Computed values

compound  symmetry  system  method  result
titanium molybdenum nitride (Ti4MoN4)  #87  (100) face, 6.6 Å thin film  GGA-PBEsol  DOS within ~0.2 eV of EF 0.629 states/eV per atom
intermetallic Ti2AgAl3  #156  -  vdW-DF-cx  DOS within ~0.2 eV of EF 0.709 states/eV per atom
tantalum molybdenum nitride (Ta2MoN3)  #187  (11-20) face, 8.7 Å thin film  HSE06 hybrid DFT  DOS within ~0.2 eV of EF 0.297 states/eV per atom
Sc5CN4  I4/m  (110) surface, 10.1 Å film  optB88-vdW  DOS within ~0.2 eV of EF 0.306 states/eV per atom
intermetallic La4AuAg2Ga(10-10) surface  #166  6.1 Å thin film  HSE06 hybrid DFT  DOS within ~0.2 eV of EF 0.538 states/eV per atom
intermetallic V10Mo(100) surface  #12  10.6 Å thin film  r2SCAN meta-GGA  DOS within ~0.2 eV of EF 1.292 states/eV per atom
PtCuGa4  P4/mmm  (101) surface, 10.1 Å film  r²SCAN+SOC  DOS within ~0.2 eV of EF 0.371 states/eV per atom
niobium platinum germanide (NbPtGe)  #187  (11-20) face, 6.5 Å thin film  DFT-LDA  DOS within ~0.2 eV of EF 0.896 states/eV per atom
Hf2ZrV2Se10  C2/m  sheet, 2 layers  r²SCAN+rVV10  DOS within ~0.2 eV of EF 0.290 states/eV per atom; largest single-site spin moment (m_max) 1.464 μB
intermetallic ScHfIrCu  #216  -  vdW-DF3-opt2  DOS within ~0.2 eV of EF 0.692 states/eV per atom; mean carrier speed at the Fermi energy 4.044 10⁵ m/s
intermetallic Mg4PdAu2(0001) surface  #166  14.6 Å thin film  SOGGA  DOS within ~0.2 eV of EF 0.372 states/eV per atom
HfCu2  P6/mmm  (11-20) surface, 6.3 Å film  HSE03  DOS within ~0.2 eV of EF 0.830 states/eV per atom